Q: What does r2SCAN give for substitutional B on the Si site adjacent to substitutional As on the Si site in alpha-quartz SiO2 (space group P3221) (lowest-energy configuration for each charge state) (remark: the supercell may bias an open shell's anisotropy; not checked against measurements)?
A: The dE_f/dε_∥ ((001) biaxial strain, tension positive, charge state +1, EF = E_VBM) is 73 meV/%, the strain derivative of the defect formation energy for uniaxial stress along [100] (tensile strain positive), charge state +1, EF at the VBM, minimum over defect orientations is 22 meV/% and the max. dE_f/dε over orientations (uniaxial stress ∥ [100], tensile ε > 0, q = +1, EF = E_VBM) is 40 meV/%.

Q: What does harmonic transition-state theory on optB88-vdW//rev-vdW-DF2 give for cyclo[C(CC)CCCHCHCH]* → CCHCHCHC(C)CC* on Mo(321) (remark: the same calculation in rev-vdW-DF2 missed its lab check on barriers)?
A: The log10 of the rate constant of the forward reaction in s⁻¹ at 200 °C is 4.0, the log10 of the rate constant of the forward reaction in s⁻¹ at 300 °C is 5.7, the log10 of the rate constant of the forward reaction in s⁻¹ at 400 °C is 6.9 and the decadic logarithm of the backward rate coefficient in s⁻¹ at 300 °C is 6.7.

Q: What does HSE06 at r2SCAN's lattice give for Al on Si's site next to interstitial O in diamond cubic Si (space group Fd-3m) (charge +1, C2v symmetry, local vibrational mode: the 2nd highest of 3, an asymmetric Si-Al-Si stretch)?
A: The ω_harm (64-site cell, 1 k-point) is 550 cm⁻¹.

Task: estimate the r2SCAN+rVV10//rev-vdW-DF2 result for Ru(cyclo[CCHCHCHCH]) adsorbed on Ru(0001) precovered with 3.9 CN per nm² (lateral cell area: 1.02 nm²) (remark: the same calculation in rev-vdW-DF2 missed its lab check on clean surfaces; it binds differently on the clean surface).
Answer: ΔE_ads relative to the clean surface (positive = weaker adsorption) -0.07 eV

Task: estimate the r2SCAN-D4//ωB97X-D3(BJ) result for the gas-phase ion-pair formation e⁻ + BCl3(SMe2) → BCl3⁻ + Me2S⁺ + e⁻ (remark: not checked against measurements).
Answer: 0 K thermochemical limit for the reaction 8.40 eV

Q: What does r2SCAN+rVV10 give for HCl on am-InGaZnO4 with a surface OH concentration of 6.9×10¹⁴ cm⁻² (coverage 0.86 per nm², reacted: split into Cl (on In) and H (on O), 1 Cl-H bond opened) (remark: not checked against measurements; one small patch, and a learned potential made the glass; the surface is metastable, as it has a lower form; other products may be lower)?
A: The reaction energy for chemisorption from the gas, with reaction at the surface (negative = exothermic) is -1.65 eV.

Q: What does ωB97M(2)//PBE0-D3(BJ) give for the gas-phase reaction Zr(NMe2)4(CO) → Zr(NMe2)4 + CO (remark: not checked against measurements)?
A: The BDE_298 is 12.3 kJ/mol.

Q: What does RPBE at r2SCAN's lattice give for interstitial H in monoclinic ZrO2 (space group P21/c) (charge -1, C1 symmetry, local vibrational mode: the 2nd highest of 3)?
A: The wave number within the harmonic approximation is 1323 cm⁻¹.

Task: estimate the DD-r2SCAN result for substitutional K on the Ga site in β-Ga2O3 (space group C2/m) (lowest-energy configuration for each charge state) (remark: not checked against measurements).
Answer: minimum eigenvalue of the elastic dipole tensor P(q = -2), electron chemical potential at the VBM (positive for a defect that expands the host) 18.0 eV, elastic dipole P_mid (intermediate eigenvalue, positive for outward expansion of the crystal), charge -2, EF = VBM 20.5 eV and largest elastic dipole eigenvalue at charge -2, Fermi energy at the valence-band maximum (positive if the lattice expands) 27.1 eV

Q: What does LAK on r2SCAN geometries give for an O atom (bonded to 3 In and 1 Zn; 3.59 Å from the defect) at interstitial H (charge +1; as a hydroxyl; nearest metals Zn at 2.4 Å, Zn at 2.4 Å, Zn at 2.5 Å, Zn at 2.7 Å and Zn at 2.8 Å) in a-In–Ga–Zn–O with cation ratio In:Ga:Zn = 1:1:4 (remark: such values missed their lab check; a learned potential made the glass; the sign means little, as η is near 1)?
A: The oxygen-17 quadrupolar coupling C_Q is -1.23 MHz.

Q: What does r2SCAN-D4//ωB97X-D3(BJ) give for the polar dissociation of an isolated ClO2F molecule to ClO2⁺ and F⁻ by electron impact (remark: not checked against measurements)?
A: The 0 K thermochemical limit for the reaction is 9.53 eV.

Q: What does PBEsol give for LaMgSi2 (space group I41/amd) (r2SCAN-relaxed structure)?
A: The (ρ₀λ)_a, constant mean free path is 27.1 ×10⁻¹⁶ Ω m², the c-axis ρ₀λ figure of merit in the constant-mean-free-path approximation is 53.6 ×10⁻¹⁶ Ω m² and the ρ0λ from the directionally averaged conductivity in the constant-mean-free-path approximation is 32.5 ×10⁻¹⁶ Ω m².

Q: What does ωB97X-D3(BJ) give for the gas-phase ligand exchange TiCl4 + SiH2I2 → TiCl3I + SiH2ClI?
A: The Ti-I distance (new bond, first product) is 2.50 Å, the Mayer bond order (MBO) of the newly formed Ti–I bond in the first product is 1.30, the Hirshfeld partial charge on the Ti atom of the first product is 0.36 e, the r(Si–Cl) for the bond formed in the second product is 2.04 Å, the Si-Cl Mayer BO (bond formed, product 2) is 1.18 and the net charge on Si in the second product from Hirshfeld population analysis is 0.30 e.

Task: estimate the PBEsol result for gadolinium-doped wurtzite Ga0.75Sc0.25N (12.5% of cation sites) (stress-free, Ga30Sc12Gd6N48 SQS supercell, one configuration) (remark: not checked against measurements).
Answer: static k value perpendicular to the c-axis at fixed strain 11.90 and static relative permittivity εr along c at constant strain 16.00

Task: estimate the r2SCAN result for substitutional Co on the Zr site in Al3Zr (space group I4/mmm) (Strukturbericht D0_23) (remark: not checked against measurements; it's magnetic in only some functionals).
Answer: formation energy above that of the most favorable Co site, at the Al-rich extreme where the formation energy of a native defect falls to zero 0.00 eV, formation energy above that of the most favorable Co site, at the Zr-rich extreme where the formation energy of a native defect falls to zero 2.91 eV and relative formation energy of Co (most stable site = 0) at chemical potentials midway between the two limits 1.04 eV

Q: What does transition-state theory on optB88-vdW//r2SCAN+rVV10 give for the reaction W(CO)6 → W(CO)5* + CO at a full inhibitor layer of (dimethylamino)trimethylsilane (bound by SiMe3(NMe2) + H* → SiC3H9* + C2H7N; 2.7 per nm²) on amorphous Al2O3 film surface with an areal OH density of 7.2/nm² (1.11 nm² surface unit cell, gas-phase pressure of 10 Pa) (remark: not checked against measurements; one patch of a glass that a learned potential made; the slab has a lower form; with estimated vibrations)?
A: The log10(r_net / s⁻¹) per site at 150 °C, competing reactions neglected is -26.9, the log10(r_net / s⁻¹) per site at 250 °C, competing reactions neglected is -21.9 and the log10(r_net / s⁻¹) per site at 350 °C, competing reactions neglected is -18.4.

Task: estimate the r2SCAN+rVV10 result for a lone ruthenium adatom on a pseudomorphic Nb monolayer film on W(110) (remark: the added element's arrangement is assumed).
Answer: d_min(adatom–Nb) at the saddle point of the lowest-energy hopping path 2.36 Å, adatom z coordinate at the saddle point of the easiest hop, with the clean surface's topmost atom at z = 0 1.85 Å, Bader charge in the transition state (TS) of the easiest hop -0.88 e and unsigned Hirshfeld spin moment of the adatom in the transition state for the easiest hop 0.00 μB

Q: What does optB88-vdW//rev-vdW-DF2 give for cyclo[CCCH2CH2CCHCH2CH2] adsorbed on Ir(211) (remark: the same calculation in rev-vdW-DF2 missed its lab check)?
A: The formation energy with CH4(g) and H2(g) as reference states is 5.69 eV.

Q: What does transition-state theory on rev-vdW-DF2//r2SCAN+rVV10 give for the reaction [C4H9S]* + Ru(EtCp)2 → EtCp* + [C4H9S]Ru(EtCp) (Ru(EtCp)2 = bis(ethylcyclopentadienyl)ruthenium) at a full inhibitor layer of butanethiol (bound by BuSH + OH* → C4H9S* + H2O; 3.3 per nm²), less one molecule per cell, on amorphous HfO2 film surface with an areal OH density of 6.7/nm² (1.19 nm² surface unit cell, gas-phase pressure of 10 Pa) (remark: not checked against measurements; a lower path may exist; from a constrained structure, not a true saddle; one patch of a glass that a learned potential made; the constraint may raise the top; the true top may be higher; with estimated vibrations)?
A: The log k (base 10, k in s⁻¹) for the surface reaction from the adsorbed state at 250 °C is -25.6.

Task: estimate the r2SCAN on r2SCAN+rVV10 geometries result for the reaction Ge-S + HF → Ge-F + H-S of one molecule with one Ge-S bond in glassy GeS2 (for one representative 2.23 Å Ge–S bond, attacked Ge coordinated by 4 S, leaving S by 2 Ge, Ge–S–Ge angle 109°) (remark: not checked against measurements; a learned potential made the glass).
Answer: ΔE(free molecule + empty glass → pre-reaction complex) 0.11 eV

Task: estimate the r2SCAN+rVV10 result for F2 on the TiN(111) surface passivated by a complete layer of NH where the next N layer would be (coverage 1.08 per nm², reacted: split into 2 × F (on Ti), 1 F-F bond opened) (remark: not checked against measurements; an idealized termination).
Answer: reaction energy for chemisorption from the gas, with reaction at the surface (negative = exothermic) -7.26 eV

Q: What does HSE06 on r2SCAN+rVV10 geometries give for polar o-Hf0.5Zr0.5O2 co-doped with cation-site Nb (6.25%) and anion-site N (3.12%) (σ = 0, one Hf15Zr15Nb2O62N2 SQS supercell, coherent polarization reversal with polar/spacer layer exchange) (remark: not checked against measurements; may be too low, as this method's own top may lie elsewhere; another path to the same state is lower)?
A: The polarization reversal barrier is 39.1 meV per formula unit.

Q: What does HISS give for a substitutional chlorine impurity (Cl_O) in amorphous In-Ga-Zn-O of composition In:Ga:Zn = 2:1:2 (fourfold-coordinated O site, originally 1.94 Å from Ga, 1.98 and 1.99 Å from two Zn, 2.22 Å from In, Fermi level at the bottom of the conduction band, ½Cl2 and ½O2 as references) (remark: a learned potential made the glass; not checked against measurements; one site in one model)?
A: The formation energy in charge state +1 is 2.54 eV.

Task: estimate the r2SCAN result for fcc Cu(111) with one substitutional Al atom per cell in its top layer (periodic surface cell of 89 Å²).
Answer: d_Cu-Al (mean, added atom–substrate bonds) 2.57 Å